First-principles data

hydroxylated (101) face of α-cristobalite SiO₂ with 4.9 OH nm⁻² present as single silanols, band of the skeletal bend at Mo bonded to five C and O (mixed with the skeletal bend at C bonded to Mo and O; 2 modes per cell) at the reacting site after the step Mo(CO)6 → Mo(CO)5* + CO, 1.6 nm² cell by r2SCAN+rVV10 (remark: the product may have lower forms) => proportion of the band due to the named motion 47 %
β-Si₃N₄(0001) with 6.0 OH/nm² and 6.0 NH/nm², band of the rock of CH3 bonded to Si (mixed with the antisymmetric Si-C stretch of CH3 bonded to Si; the 2nd highest in wavenumber of 3 such; 2 modes per cell) at the reacting site after the step O-H* + SiMe3(NMe2) → O-SiMe3* + HNMe2, 1.5 nm² cell by r2SCAN+rVV10 (remark: the product may have lower forms) => proportion of the band due to the named motion 60 %